Computed values

## BPSe4 (I-4)
PET-OMat-S (machine-learned potential) results
lowest optical phonon at the zone centre (negative if imaginary): 97.29 cm⁻¹

## AgZnGaS3 (No. 8)
PBEsol results
lowest optical phonon at the zone centre (negative if imaginary): 45.88 cm⁻¹

## Sr2Ag2In (No. 15)
PBEsol results
lowest optical phonon at the zone centre (negative if imaginary): 60.74 cm⁻¹

## ordered W0.4Mo0.6Se2 (No. 8)
PET-OMAD-S+D3(BJ) (machine-learned potential) results
lowest optical phonon at the zone centre (negative if imaginary): 53.27 cm⁻¹

## Sc4GaGeC2 (No. 187)
MACE-MPA-0 (machine-learned potential) results
lowest optical phonon at the zone centre (negative if imaginary): 66.06 cm⁻¹

## Co2PdNi (No. 119)
PBEsol results
lowest optical phonon at the zone centre (negative if imaginary): 157.3 cm⁻¹

## SrCa8Bi6 (No. 148)
PBEsol results
lowest optical phonon at the zone centre (negative if imaginary): 39.54 cm⁻¹

## WIrCo2 (Cmcm)
MACE-MPA-0 (machine-learned potential) results
lowest optical phonon at the zone centre (negative if imaginary): 96.71 cm⁻¹

## Ti8AlSb2 (No. 12)
PET-MAD-S 1.6 (machine-learned potential) results
lowest optical phonon at the zone centre (negative if imaginary): 84.26 cm⁻¹

## VNi (No. 123)
PBEsol results
lowest optical phonon at the zone centre (negative if imaginary): 206.5 cm⁻¹

## ScPdNiGa (No. 216)
SevenNet-l3i5 (machine-learned potential) results
lowest optical phonon at the zone centre (negative if imaginary): 81.74 cm⁻¹

## V4N2PAs (No. 187)
PET-OMat-S (machine-learned potential) results
lowest optical phonon at the zone centre (negative if imaginary): 117.0 cm⁻¹

## MgTaPt2 (No. 123)
PBEsol results
lowest optical phonon at the zone centre (negative if imaginary): 90.58 cm⁻¹

## BaAgF6 (No. 12)
PBEsol results
lowest optical phonon at the zone centre (negative if imaginary): 21.45 cm⁻¹

## CsRbLa2O4 (No. 187)
SevenNet-l3i5 (machine-learned potential) results
lowest optical phonon at the zone centre (negative if imaginary): 31.03 cm⁻¹

## Ir5Rh4 (I4/mmm)
PBEsol results
lowest optical phonon at the zone centre (negative if imaginary): 118.6 cm⁻¹

## MgLaIrSi2 (I-4m2)
N12 results
lowest optical phonon at the zone centre (negative if imaginary): 122.9 cm⁻¹

## RuIr2NiAl4 (No. 99)
MACE-MPA-0 (machine-learned potential) results
lowest optical phonon at the zone centre (negative if imaginary): 78.35 cm⁻¹

## ordered CoGa0.2Al0.8 (No. 123)
PBEsol results
lowest optical phonon at the zone centre (negative if imaginary): 101.4 cm⁻¹

## CaMnRhP2 (No. 119)
PBEsol results
lowest optical phonon at the zone centre (negative if imaginary): 182.6 cm⁻¹

## Hf4NbC5 (I4/m)
PET-OMat-S (machine-learned potential) results
lowest optical phonon at the zone centre (negative if imaginary): 152.9 cm⁻¹

## TeAsCl (P63mc)
rVV10 results
lowest optical phonon at the zone centre (negative if imaginary): 27.20 cm⁻¹

## NiAuIn2 (No. 164)
PBEsol results
lowest optical phonon at the zone centre (negative if imaginary): 106.2 cm⁻¹

## Ca2Ge3O8 (No. 12)
rigid-ion Morse (force field) results
lowest optical phonon at the zone centre (negative if imaginary): 102.2 cm⁻¹

## SrAgIn2 (No. 166)
PET-MAD-S 1.6 (machine-learned potential) results
lowest optical phonon at the zone centre (negative if imaginary): 48.45 cm⁻¹

## Ta2WGe6 (No. 21)
PBEsol results
lowest optical phonon at the zone centre (negative if imaginary): 91.01 cm⁻¹

## NaAcPb2S4 (No. 139)
PBEsol results
lowest optical phonon at the zone centre (negative if imaginary): 48.29 cm⁻¹

## RhInBi (F-43m)
PBEsol results
lowest optical phonon at the zone centre (negative if imaginary): 117.1 cm⁻¹

## Cu3BiSe4 (Pmn21)
SevenNet-l3i5 (machine-learned potential) results
lowest optical phonon at the zone centre (negative if imaginary): 25.21 cm⁻¹

## SrAg2GaSi (No. 107)
PBEsol results
lowest optical phonon at the zone centre (negative if imaginary): 65.42 cm⁻¹

## Pb3TeO4I2 (No. 38)
SevenNet-0 (machine-learned potential) results
lowest optical phonon at the zone centre (negative if imaginary): 37.80 cm⁻¹

## La2BiTe (R-3m)
MACE-MPA-0 (machine-learned potential) results
lowest optical phonon at the zone centre (negative if imaginary): 85.57 cm⁻¹